First-principles data

| Formula | Case | Method | Remark | Height gain of the SiF2 after 543.79 fs [Å] |
|---|---|---|---|---|
| fluorine-modified silicon (100) (starting surface: clean, p(2×2) asymmetric dimers, amount added: 8.5 atoms/nm²) | recoil ejection of SiF2 from the surface, 5.12 eV of recoil energy imparted along the outward normal to the entire SiF2 moiety, attached via 2 Si–Si bonds with its Si lying 1.49 Å beneath the topmost atom, 1.18 nm² simulation cell, 0 K, single run | r²SCAN molecular dynamics | may be off, as the trajectory didn't conserve energy well | 3.50 |